DFT results

PET-OMat-S (machine-learned potential) gives hexagonal ordered Ge1.5Sn1.5N4 (P-6, hexagonal) a C44 of 43.37 GPa, a ν (Hill average) of 0.269, an empirically predicted hardness H_V of 7.661 GPa, a longitudinal acoustic velocity (polycrystalline average) of 5.380 km/s, a transverse acoustic velocity v_T in polycrystalline form of 3.023 km/s and an elastic-constant Debye temperature T_D of 409.2 K. PBE predicts that orthorhombic CoFeB (Amm2, orthorhombic) has a heat of formation of -0.28 eV per atom. r2SCAN predicts that a 2D sheet of TiZrPtS6 has an ionisation energy of 6.44 eV. optB88-vdW gives Sn3GeO4 (C2/m) (at 6 GPa) a computed band gap E_g of 1.42 eV. r2SCAN gives triclinic ordered Hf0.75Zr0.25O2 (P1, triclinic) a heat of formation of -3.77 eV per atom. SevenNet-0 (machine-learned potential) gives hexagonal AuLaO2 (P-6m2, hexagonal) (remark: doubtful: it relaxed to a cell whose proportions differ from the given one's by over 8%; without LO-TO splitting) a highest Γ-point phonon frequency of 321 1/cm. PBEsol gives Ni4GeSi3 (Pm) (remark: doubtful: it includes the strain energy of another functional's geometry) a heat of formation of -0.51 eV per atom. r2SCAN gives orthorhombic Sn2Pb2Cu (Ccc2, orthorhombic) a calculated density of 9.215 g/cc, a nearest-neighbor distance averaged over all atoms of 2.822 Å, an a-axis length of 6.556 Å, a unit cell dimension b of 12.18 Å, a lattice constant c of 6.460 Å and an avg. NN distance at the Cu site (8 neighbors) of 2.842 Å.